Q: What does WC give for Li2AgAsSe2S2 in Fmm2 (remark: doubtful: it includes the strain energy of another functional's geometry)?
A: The alloy formation enthalpy from the I-42m parent compounds Li2AgAsS4 and Li2AgAsSe4 is 2.948 meV atom⁻¹.